| compound | case | theory | remark | net spin on all the C atoms [electrons] | net spin on all the O atoms [electrons] | net spin on all the Si atoms [electrons] |
|---|---|---|---|---|---|---|
| 4H-SiC | oxygen–oxygen complex (O_C–O_C), 4H polytype, charge +1, spin 1/2, on the hexagonal site of C and the hexagonal site of C, about C1 symmetry | r²SCAN on HSE06 geometries | this charge is never the stable one | 0.23 | 0.08 | 0.69 |